chalcopyrite MgSiAs2 (I-42d), antimony replacing silicon, sublattice concentration 1/16 by DFT (PBEsol) -> energy of substitution 1.49 eV
tetragonal UPTe (I4/mmm), neutral antisite tellurium on the phosphorus sublattice, 30-atom cell, chemical potentials of the pure elements by r2SCAN meta-GGA (remark: doubtful: it includes the strain energy of another functional's geometry) -> formation energy -0.39 eV
CaLa2Zn (Immm) by PET-OMAD-S (machine-learned potential) -> ΔHf -0.18 eV/atom
rhombohedral NdOF, (0001)-oriented surface, film thickness 13.0 Å by HSE06 hybrid DFT -> EA 1.51 eV
tetragonal Ru4NbHf5 (P4/mmm), (110)-oriented surface, film thickness 9.1 Å by DFT (PBEsol) -> surface energy per unit area 2.37 J/m2
trigonal Al3PSb2 (P3m1), silicon replacing phosphorus (site 2 of 2), sublattice concentration 1/8 by HSE06 hybrid DFT -> calculated largest Eg near the Fermi energy 1.032 eV, calculated energy of the lowest unoccupied state relative to the highest occupied state 0.000 eV
monoclinic PdPt5Te12 (C2/m), chlorine replacing tellurium (site 1 of 4), sublattice concentration 1/24 by rVV10 -> D(E) averaged from about 0.4 eV below to about 0.4 eV above EF 0.423 states/eV per atom
Cs2ThI6 (P-3m1) by r2SCAN meta-GGA -> average volume per atom 49.5 A^3/atom
monoclinic KGeF2I (P21/m) by DFT (PBEsol) -> mean nearest-neighbour (NN) separation for iodine 2.960 Å
zeta-V2O5 (C2/m), neutral H interstitial, 42-atom cell, O-rich by WC (remark: doubtful: it includes the strain energy of another functional's geometry) -> formation energy -0.88 eV
trigonal LaSrNaF6 (P3), oxygen replacing fluorine (next to 8 F, 1 La, 1 Na and 2 Sr), doped with 16.7% oxygen by GW (G0W0 from HSE06) (remark: doubtful) -> calculated largest Eg near the Fermi energy 5.888 eV
monoclinic HgAg2GeS3Se (Cm), (010)-oriented surface, film thickness 15.9 Å by rMS-RPBEl -> VBM depth below vacuum 5.88 eV
tetragonal GaAuMg6 (I4/mmm), (100)-oriented surface, film thickness 12.3 Å by r2SCAN meta-GGA -> mean nearest-neighbor separation 2.888 Å, separation of the film's two opposite outermost atomic planes 10.43 Å, min. internuclear distance 2.773 Å
orthorhombic SnCoFeCuGe (Pmma) by r2SCAN meta-GGA -> D(E) averaged from about 0.4 eV below to about 0.4 eV above EF 0.589 states/eV per atom, spin polarization near the Fermi level -24.51 %, largest atomic spin magnetic moment 2.451 μB
rhombohedral ZnGaInO4 (R3m), lithium replacing gallium, sublattice concentration 1/7 by r2SCAN+rVV10 -> calculated largest Eg near the Fermi energy 1.886 eV, calculated energy of the lowest unoccupied state relative to the highest occupied state 0.000 eV [expt.: undoped ZnGaInO4 (phase not stated): band gap 3.4 eV]
tetragonal Au4PdCa5 (P4/mmm), (110)-oriented surface, film thickness 7.5 Å by HSE06 hybrid DFT (remark: doubtful: it includes the strain energy of another functional's geometry) -> surface energy per unit area 0.64 J/m2